Task: estimate the r2SCANh+SOC result for Pb4RbCs3I12 [#6] (remark: doubtful: it includes the strain energy of another functional's geometry).
Answer: excess enthalpy over a mechanical mixture of Pnma CsPbI3 and Pnma RbPbI3 -0.105 meV/atom